Cr5S8 in C2/m was studied in r²SCAN+rVV10 (remark: the magnetic order is undecided), where its maximum magnetic moment on an individual atom equals 2.59 μ_B, its spontaneous magnetization equals 0.42 T, its absolute DOS spin polarization at EF equals 97 % and its min(E_non-FM) − EFM equals -7 meV per magnetic atom.

Nd6TcO12 in R-3 was studied in r²SCAN, where its density equals 6.68 g/cm^3 and its formation energy ΔEcp relative to the most competing phases equals -12 meV atom⁻¹.

Within r²SCAN, Ni2Mn3O8 in P-1 is found to have a K0 of 182 GPa.

Tc3FeMnCu2LaO12 in P1 was studied in r²SCAN+U+rVV10, where its K0 equals 218 GPa.

Within r²SCAN, AuRuTa2 in P4/mmm (remark: the magnetic order is undecided) is found to have a magnetic moment per atom of 0.09 μB per atom.

Within G₀W₀@r²SCAN, before the exciton, NbBaRbO4 in P212121 is found to have a computed G0W0 band gap without excitonic effects of 6.68 eV.

Within r²SCAN, Cu3SiO3 in P1 is found to have a density of 5.05 g/cm^3, a formation energy ΔEcp relative to the most competing phases of 82 meV atom⁻¹, an atomization energy per atom of 4.99 eV atom⁻¹ and a total DOS at the Fermi energy of 0.07 per eV per atom.

Within r²SCAN+DMFT at 600 K, paramagnetic, Ruddlesden-Popper Mo2Sr3O7 in I4/mmm is found to have a largest long-time local moment (z component, paramagnetic DMFT) of 0.76 μ_B and a paramagnetic DMFT band gap of 0.0 eV.

Within r²SCAN, Cs5BaMg6Mn6Bi12 in Pmm2 is found to have a density of 6.20 g/cm^3, a formation energy ΔEcp relative to the most competing phases of 24 meV atom⁻¹, an atomization energy per atom of 2.50 eV atom⁻¹ and a total DOS at the Fermi energy of 0.20 per eV per atom.

Within r²SCAN, Be2Cu2GeO5 in Ibam is found to have a magnetic moment per atom of 0.00 μB per atom.

AgSrSb in P63/mmc was studied in r²SCAN+rVV10, where its magnetic moment per atom equals 0.00 μB per atom.

MgTeO3 (magnesium tellurite) in Cmc21 was studied in r²SCAN+rVV10, where its density equals 4.40 g/cm^3 and its atomization energy per atom equals 4.46 eV atom⁻¹.